Simulation summary

underdense amorphous InGaZnO₄ of density 5.24 g/cm³, In atom (bonded to 5 O at 2.05 to 2.22 Å), quenched structure 6, no defects by r2SCAN with semicore states (remark: such values missed their lab check, which had only other elements; a learned potential made the glass) -> indium-115 quadrupolar coupling C_Q 177 MHz